Computed values

| formula | space group | case | functional | remark | result |
|---|---|---|---|---|---|
| Ti4C3As | #12 | - | r2SCAN | - | unit-cell edge length a 5.460 angstrom; unit-cell edge length b 3.149 angstrom; c 11.09 angstrom; crystal density 5.340 g cm⁻³; mean nearest-neighbour distance 2.196 angstrom; average distance between As and its 6 nearest neighbours 2.626 angstrom |
| CuInSiTe4 | #82 | substitutional Mn on the Cu site, 1 in 5 | HISS | - | computed maximum bandgap in the neighbourhood of the Fermi energy 1.805 eV; total spin magnetic moment of the cell 4 μB; largest local spin magnetic moment μ_spin 4.578 μB |
| AgCrTiS4 | #10 | - | PBEsol | - | unit-cell edge length a 5.858 angstrom; unit-cell edge length b 3.423 angstrom; c 12.36 angstrom |
| beta-LaS2 | - | substitutional P on the S site (site 2 of 3), 1 in 32 | r2SCAN | - | unit-cell edge length a 8.160 angstrom; unit-cell edge length b 16.52 angstrom; c 4.140 angstrom; mean separation between the doped site and its nearest neighbour (NN) 2.113 angstrom; relative change in volume per atom -0.349 % |
| Sc8As3Se4 | C2/m | Ga substituting for As (site 2 of 2), 1 in 6 | r2SCAN+SOC | doubtful: it includes the strain energy of another functional's geometry | substitution energy E_sub 2.1 eV |
| Mg2Sc4Sn3Si | #38 | - | r2SCAN | - | volume 22 Å^3/atom |
| La2Rh2Au | #127 | (100) surface plane, 7.4 Å film | r2SCAN+D3(BJ) | - | electron work function 2.5 eV |
| zircon ScVO4 | - | substitutional P on the vanadium site, 1 in 6 | HSE06 | doubtful | substitution energy E_sub -0.2 eV |
| LiBaAs | #187 | substitutional Y on the Ba site, 1 in 8 | r2SCAN+D3(BJ) | - | substitution energy E_sub 0.8 eV |
| Zr2TiCN2 | #156 | substitutional Mo on the Zr site (next to 3 C and 3 N), 12.5% Mo | r2SCAN | - | unit-cell edge length a 3.189 angstrom; c 7.746 angstrom; average of the 6 shortest interatomic distances from the doping site 2.293 angstrom; relative change in volume per atom -1.568 % |
| Mg2Al2S2Se3 | #164 | ultrathin sheet, 1 layer | HSE06+D3 | - | mean nearest-neighbour distance 2.372 angstrom; thickness d from the bottommost to the topmost atom 12.28 angstrom; unit-cell edge length a 3.802 angstrom |
| Ni2GaSi | #123 | (110) surface plane, 5.9 Å film | HSE06 | doubtful: it includes the strain energy of another functional's geometry | E_surf 1.2 J/m2 |
| UFe4Sn2 | #136 | (100) surface plane, 3.5 Å film | PET-OMat-S (machine-learned potential) | - | E_surf 1.1 J/m2 |
| PdTl2Cl6 | #225 | - | rev-vdW-DF2 | - | computed E_g (direct) 1.270 eV |
| Ba5AuAg4 | #123 | (110) surface plane, 11.3 Å film | r2SCAN+rVV10 | - | E_surf 0.6 J/m2 |
| Pb7Se2Te5 | #2 | substitutional Bi on the Pb site (site 1 of 4), 1 in 14 | r2SCAN | - | substitution energy E_sub 1.3 eV |
| CaZnPb | - | (10-10) slab, about 12 Å thick | HSE06 | doubtful | electron work function 4.0 eV |
| RbAgO2 | #63 | (100) surface plane, 7.0 Å film | r2SCAN+rVV10 | - | ionization potential 4.1 eV |
| RbNaHg2Br6 | #148 | (11-20) surface plane, 3.6 Å film | HSE06 | doubtful: it includes the strain energy of another functional's geometry | E_surf 0.0 J/m2 |
| wolframite-type NiMoO4 | - | substitutional La on the Mo site, 1 in 4 | MS-PBEl | not the ground state | total spin magnetic moment of the cell 4.999 μB; largest local spin magnetic moment μ_spin 1.618 μB |
| ScVCr2O6 | #146 | - | BEEF-vdW | - | largest local spin magnetic moment μ_spin 2.705 μB |
| ordered W2.5Mo2.5Ge3 | #1 | neutral W on the Mo site (6-fold site), 32-atom cell, from the pure elements | r2SCAN+SOC | doubtful: it includes the strain energy of another functional's geometry | E_form 0.5 eV |
| LaYGeSe | #160 | (11-20) surface plane, 4.2 Å film | LDA | - | ionization potential 3.7 eV |
| GdIrIn | #157 | substitutional Co on the Ir site (next to 6 Gd and 3 In), 1 in 9 | r2SCAN | doubtful | density of states within about 0.4 eV of the Fermi energy 0.659 states/eV per atom; spin polarisation in the vicinity of the Fermi level 13.35 %; total spin magnetic moment of the cell 64.08 μB; largest local spin magnetic moment μ_spin 7.163 μB |